Computed values

Task: estimate the LAK with a full core hole on r2SCAN geometries result for an O atom (of a hydroxyl; neighbours Ga at 1.89 Å (which has 4 O), Zn at 2.03 Å (4 O); H at 0.984 Å; 0.98 Å from the defect) at interstitial H (charge +1; as a hydroxyl; nearest metals Ga at 2.3 Å, Ga at 2.4 Å, Zn at 2.6 Å, Zn at 2.6 Å and Ga at 2.9 Å) in a-InGaZnO4 (1 eV broadening, energy scale calibrated to ZnO's measured peak) (remark: such values missed their lab check; a learned potential made the glass).
Answer: onset of the O K-edge absorption (where the cross-section reaches 0.25 Mb) 533.82 eV, centroid of the O K-edge absorption (over 528 to 548 eV) 539.47 eV, peak energy of the O K-edge absorption (1st of 3 peaks) 536.7 eV, peak energy of the O K-edge absorption (2nd of 3 peaks) 538.6 eV and peak energy of the O K-edge absorption (3rd of 3 peaks) 546.5 eV